Compound & Space group & Theory & Result \\
\hline
HfTa$_2$B$_4$ & Immm & r²SCAN & first-neighbor distance r(B–B) 1.83 Å; Ta–B nearest-neighbor distance 2.39 Å; Hf–B nearest-neighbor distance 2.47 Å \\
Sr$_2$Mg$_3$GaSn$_4$ & P-4m2 & r²SCAN & orbital-resolved DOS at E$_F$ for Sr 4d (eV⁻¹ per Sr atom) 0.11; orbital-resolved DOS at E$_F$ for Ga 4s (eV⁻¹ per Ga atom) 0.21; orbital-resolved DOS at E$_F$ for Ga 4p (eV⁻¹ per Ga atom) 0.13; orbital-resolved DOS at E$_F$ for Sn 5s (eV⁻¹ per Sn atom) 0.051; orbital-resolved DOS at E$_F$ for Sn 5p (eV⁻¹ per Sn atom) 0.27 \\
CaAg$_3$Ga$_2$ & Cmmm & r²SCAN & σ$_{abs}$/V for a small spherical nanoparticle in water at λ = 400–700 nm 20 μm²/μm³; σ$_{abs}$/V for a small spherical nanoparticle in water at λ = 700–1350 nm 4.6 μm²/μm³ \\
Ca$_3$SbP & Pmma & r²SCAN+rVV10 & volume per atom 29.3 Å³ per atom \\